Simulation summary

With DFT-r2SCAN, we obtain for the (100) surface plane of YCaSe2F in P4/nmm (film thickness 4.0 Å) an average nearest-neighbor distance ⟨dNN⟩ of 2.475 Å, a slab thickness between the outermost nuclei of 3.073 Å and a separation of the closest pair of atoms of 2.211 Å.
Calculations on the (10-10) surface plane of BiPbK in P6_3mc (film thickness 8.1 Å) with DFT-r2SCAN yield an average nearest-neighbor distance ⟨dNN⟩ of 3.219 Å, a slab thickness between the outermost nuclei of 7.179 Å and a separation of the closest pair of atoms of 3.032 Å.
Calculations on the (010) surface of NaO in Immm (14.5 Å film) with DFT-HSE06 yield an average nearest-neighbor distance ⟨dNN⟩ of 1.891 Å, a slab thickness between the outermost nuclei of 13.31 Å and a separation of the closest pair of atoms of 1.494 Å.
Calculations on a sheet of PdV2Te6 in C2/m (2 layers) with r2SCAN+D3(BJ) yield an average nearest-neighbor distance ⟨dNN⟩ of 2.670 Å, a distance between the outermost atomic planes of 9.852 Å and a mean spacing of neighbouring layers of 6.066 Å.